Simulation summary

compound & space group & system & functional & remark & surface energy [J/m2] \\
\hline
NbTaC$_{2}$(11$\bar{2}$0) & P$\bar{6}$m2 & t$_{film}$ = 3.7 Å & PBEsol & doubtful: it includes the strain energy of another functional's geometry & 2.43 \\